Computed values

## Al4NAsBiSb (Pm, #6)
r2SCAN results
enthalpy of formation: -0.34 eV per atom

## Ni2PdCo3 (11-20) (P3m1, #156), film thickness 6.3 Å
SOGGA results
remark: doubtful: it includes the strain energy of another functional's geometry
γ_surf: 2.53 J m-2